Calculated properties

With PBE, we obtain for Si7C (space group P-43m) (remark: doubtful: it includes the strain energy of another functional's geometry) an energy of mixing from C and Si in the Fd-3m structure of 187.3 meV/atom.
Calculations on Si5C3 (space group P-43m) with r2SCAN (remark: doubtful: it includes the strain energy of another functional's geometry) yield an energy of mixing from C and Si in the Fd-3m structure of 154.7 meV/atom.
With revPBE, we obtain for SiC3 (space group P-4m2) (remark: doubtful: the cell and its end members may not have kept one structure) an energy of mixing from C and Si in the Fd-3m structure of 422.7 meV/atom.